Calculated properties

Task: estimate the LAK with a full core hole on r²SCAN geometries result for an O atom (of a hydroxyl; neighbours In at 2.14 Å (which has 5 O), In at 2.20 Å (6 O); H at 0.977 Å; 0.98 Å from the defect) at interstitial H (charge +1; as a hydroxyl; nearest metals In at 2.6 Å, Ga at 2.7 Å, In at 2.7 Å, In at 3.3 Å and In at 3.4 Å) in amorphous multicomponent oxide with In, Ga and Zn cations in a mole ratio of 10:1:1 (smeared by 1 eV, energy axis anchored to the peak position measured for ZnO) (remark: such values missed their lab check; a learned potential made the glass; includes a lasting rearrangement of the glass).
Answer: leading-edge position of the O K-edge XAS at σ_abs = 0.25 Mb 532.92 eV, spectral centroid E_c of the oxygen K-edge absorption in the range 528 to 548 eV 538.91 eV, E_peak (O K-edge XAS, peak 1 of 3) 536.5 eV, O K-edge absorption peak energy (2nd of 3 peaks) 538.9 eV and position of the 3rd of 3 oxygen K-edge X-ray absorption peaks 545.7 eV

Q: What does r2SCAN give for an O atom (bonded to 2 In, 1 Ga and 1 Zn; 2.68 Å from the defect) at an O vacancy holding one H (charge +1; as H on metal; the missing O was bonded to 1 In and 2 Ga; nearest metals Ga at 1.8 Å, In at 2.3 Å, Zn at 2.8 Å, Zn at 2.8 Å and Zn at 3.1 Å) in amorphous multicomponent oxide with In, Ga and Zn cations in a mole ratio of 1:2:1 (remark: such values missed their lab check; a learned potential made the glass)?
A: The nuclear quadrupole coupling constant C_Q of ¹⁷O is 2.28 MHz and the electric-field-gradient (EFG) asymmetry η is 0.66.

Q: What does r²SCAN+rVV10 give for HBr/GaAs(110) (2.2 molecules nm⁻² adsorbed on the clean surface) (surface unit cell of 1.35 nm²) (remark: from a provisional projection)?
A: The mean ICOHP of the intact As–Ga back bonds before modification, for surface As bonded to 1 H of the added atoms is -5.25 eV and the final-state average ICOHP of the unbroken back bonds to Ga of surface As atoms having 1 added H neighbours is -4.92 eV.

Q: What does LAK on r²SCAN+rVV10 geometries give for 2H-WSe2 (P63/mmc) with Br on 2.08% of the Se sites (6.7×10²⁰ cm⁻³) (bulk layered crystal, periodic array of neutral dopants, at the undoped r2SCAN+rVV10 lattice, no spin-orbit coupling) (remark: the same calculation in HSE06 missed its lab check; the sampled k-points may miss some valleys)?
A: The optical mass m_opt with the donors replaced by host atoms and jellium at the same free-electron count is 0.567 m_e and the unscreened ħω_p (undoped host, same electron count, jellium background) is 1.28 eV.

Q: What does rev-vdW-DF2//r²SCAN+rVV10 give for the etch step *CoCl2 + *Cl → CoCl3(g) (the Co is an adatom, and takes Cl from the terrace) on Co(0001) whose terrace holds 7.1 Cl atoms per nm² (surface unit cell of 0.84 nm²) (remark: not checked against measurements)?
A: The forward activation energy is 0.22 eV.

Q: What does binary-encounter-Bethe (BEB) theory on Hartree-Fock orbitals with an ωB97M-V threshold give for gaseous MgH(NHMe) (name: hydrido(methylamido)magnesium) (remark: this method missed its lab check)?
A: The maximum total EI cross section is 9.01 Å².

Task: estimate the optB88-vdW//rev-vdW-DF2 result for the reaction HF* → F* + H* on Al/Ru-terminated RuAl(110) (remark: not checked against measurements).
Answer: ΔE of reaction with adsorbates at infinite separation -1.30 eV

Q: What does rev-vdW-DF2//r²SCAN+rVV10 give for the etch step (*N)2SiF2 + HF(g) + HF(g) → (*N)SiF3 + *NH + HF(g) (HF breaking the Si-N back bond, with a second HF as the proton's relay; once the site has reacted with 1 HF) on amorphous Si3N4 slab bearing 4.3 NH2 and 4.3 NH per square nanometer of surface (Si site with initial bond lengths Si-F 1.59, 1.60 Å and Si-N 1.71, 1.73 Å, breaking the 1.71 Å bond, 1.16 nm² cell) (remark: not checked against measurements; its edge-sharing tetrahedra may be unusually reactive; one patch of a glass that a learned potential made; one site of one small amorphous model; the surface is metastable, as it has a lower form)?
A: The energy of the separated products relative to the separated reactants is -0.92 eV and the ΔE (separated reactants → adsorbed products) is -1.35 eV.

Q: What does a collision-limit estimate on ωB97M-V//PBE0-D3(BJ) give for the gas-phase reaction [AlCl2(OAc)]2 → 2 AlCl2(OAc) (remark: not checked against measurements)?
A: The log10 of the upper limit to the high-pressure-limit rate constant (s⁻¹) at 200 °C is 2.5, the log10 of the upper limit to the high-pressure-limit rate constant (s⁻¹) at 300 °C is 5.5 and the log10 of the upper limit to the high-pressure-limit rate constant (s⁻¹) at 400 °C is 7.5.

Task: estimate the HSE06 on r²SCAN geometries result for a Ga atom (bonded to 4 O; 3.82 Å from the defect) at an O vacancy holding two H (charge 0; as two H on metals; the missing O was bonded to 2 Ga and 1 Zn; nearest metals Ga at 1.7 Å, Ga at 1.9 Å, Zn at 2.0 Å, Ga at 3.0 Å and Ga at 3.2 Å) in amorphous gallium zinc oxide with an atomic Ga:Zn ratio of 5:1 (remark: such values missed their lab check; a learned potential made the glass).
Answer: nuclear quadrupole coupling constant C_Q of ⁷¹Ga -13.2 MHz

Task: estimate the HSE06 on r²SCAN geometries result for an H atom (neighbours Ga at 1.62 Å (which has 3 O), Ga at 2.10 Å (4 O); nearest O at 2.53 and 2.68 Å) at an O vacancy holding one H (charge +1; as H on metal; the missing O was bonded to 2 Ga and 2 Zn; nearest metals Ga at 1.8 Å, Ga at 2.1 Å, Zn at 2.4 Å, Zn at 2.4 Å and Zn at 3.5 Å) in amorphous gallium zinc oxide with an atomic Ga:Zn ratio of 1:1 (remark: such values missed their lab check, which had only other elements; a learned potential made the glass).
Answer: NQCC C_Q for ²H 0.076 MHz and electric-field-gradient (EFG) asymmetry η 0.03

Task: estimate the BEEF-vdW on rev-vdW-DF2 geometries result for an ordered monolayer of the thiol C11H25NS (R-SH → RS* + ½ H2, R = 11-aminoundecyl) on clean Al(111) (Γ = 4.15 molecules nm⁻², 2/cell) (remark: not checked against measurements; a thicker slab binds a little more weakly).
Answer: monolayer formation energy per molecule from the uncoated substrate and the vapor (negative values favorable) -1.78 eV

Q: What does r2SCAN give for a pair of substitutional Ru and S atoms on the Mo sublattice of Mo (space group Im-3m) (108-atom host supercell) (remark: not checked against measurements; only an order of magnitude, with no vibrational entropy)?
A: The log₁₀ K_pair at 100 °C (dilute-limit equilibrium ratio of pair concentration to the product of isolated-solute concentrations, all per host atom) is 5.6 and the log₁₀ K_pair at 400 °C (dilute-limit equilibrium ratio of pair concentration to the product of isolated-solute concentrations, all per host atom) is 3.5.

Q: What does PBE0-D3(BJ)/SMD//B3LYP-D4 give for the aqueous cleavage of the Si-N bond of Si(NH2)2(OH)-NHSiH3 (a cluster model of silicon nitride) by F⁻ (4 further explicit waters, etchant at 1 mol/L, associative path) (remark: this method missed its lab check; in ωB97M-V/SMD it lies below a neighboring minimum, so is no barrier from that side)?
A: The Gibbs free energy change from the isolated reactants to the third transition state (coupled Si-N cleavage and H transfer) at 25 °C is 51.7 kJ mol⁻¹.

Q: What does HSE06 give for Pb on the Sb site (PbSb) in orthorhombic Sb2Se3 (at the 4c position, 6 × Se at ⟨d⟩ = 2.95 Å) (remark: spin-orbit coupling matters here, and is left out; not checked against measurements)?
A: The (+/-) transition level above the valence band is 0.32 eV and the (+/-) transition level below the conduction band is 1.13 eV.

Task: estimate the HSE06 result for Be on the B site adjacent to a B-site vacancy (BeB–VB) in h-BN (space group P63/mmc) (at the measured lattice, charge -1, spin 1/2, about C1 symmetry, nucleus: B with 3 N at 1.39 to 1.45 Å, 1.39 Å from the atom with the most spin) (remark: in a test radical the isotropic part was over 25% off the all-electron value).
Answer: A(¹¹B) principal value (smallest in magnitude) 0.50 MHz, intermediate-magnitude principal value of the ¹¹B hyperfine tensor -17.8 MHz, largest-magnitude principal value of the ¹¹B hyperfine tensor -22.2 MHz and core spin-polarisation contribution to the ¹¹B Fermi contact term 1.19 MHz